Simulation summary

Ti incorporated on the Ga sublattice complexed with a vacant O site (Ti_Ga–Va_O) in beta-gallium oxide (C2/m, No. 12) (CN(Ga site) = 6 O at 2.00 Å on average, CN(O site) = 4 Ga at 2.01 Å on average, total moment 1 μ_B in the +2 charge state and 0 μ_B in the +1 charge state, using the metastable structure of the +1 charge state) was studied in DFT-r2SCAN (remark: one charge is never the lowest (negative U); it has rearranged away from the named sites; the pair isn't bound at some charges; one vibration describes it poorly; from an extrapolated curve; such values missed their lab check), where its Huang Rhys factor (charge +1, from the geometry of charge +2) equals 95.
Within DD-r2SCAN, Li incorporated on the Zn sublattice complexed with N incorporated on the O sublattice (Li_Zn–N_O) in monoclinic InGaZnO4 (IGZO) (P2/m, No. 10) (cations ordered, O site, first shell of 2 Ga + 2 Zn with mean distance 2.03 Å, m_tot = 2 μB at q = +2 and 1 μB at q = +1, metastable (not lowest-energy) state at q = +1) (remark: one charge is never the lowest (negative U); one vibration describes it poorly; such values missed their lab check) is found to have a Huang Rhys factor (charge +2, from the geometry of charge +1) of 67, an effective phonon energy (charge +2, along the +2/+1 configuration coordinate) of 21 meV, a Huang Rhys factor (charge +1, from the geometry of charge +2) of 49, an effective phonon energy (charge +1, along the +2/+1 configuration coordinate) of 30 meV and an emission width at 0 K (electron capture at charge +2) of 0.45 eV.
Au incorporated on the Hf sublattice (Au_Hf) in ordered Hf0.5Zr0.5O2 (Pc, No. 7) (net spin moment: 1 μB for charge -2, 0 μB for charge -3) was studied in DD-r2SCAN (remark: it has rearranged away from the named sites; one vibration describes it poorly; such values missed their lab check), where its Huang Rhys factor (charge -2, from the geometry of charge -3) equals 92, its effective phonon energy (charge -2, along the -2/-3 configuration coordinate) equals 17 meV, its Huang Rhys factor (charge -3, from the geometry of charge -2) equals 74, its effective phonon energy (charge -3, along the -2/-3 configuration coordinate) equals 16 meV and its emission width at 0 K (electron capture at charge -2) equals 0.39 eV.
Within DD-r2SCAN, Al incorporated on the Si sublattice complexed with an interstitial H atom (Al_Si–H_i) in alpha-quartz silica (P3221, No. 154) (net spin moment: 0 μB for charge 0, 1 μB for charge -1) (remark: one charge is never the lowest (negative U); one vibration describes it poorly; such values missed their lab check) is found to have a Huang Rhys factor (charge 0, from the geometry of charge -1) of 60, an effective phonon energy (charge 0, along the 0/-1 configuration coordinate) of 106 meV and an effective phonon energy (charge -1, along the 0/-1 configuration coordinate) of 36 meV.